MgSc3Ir2(110) in P4/mmm, #123, 8.8 Å thick film by DFT-HSE06 → calculated bandgap energy 0.0 eV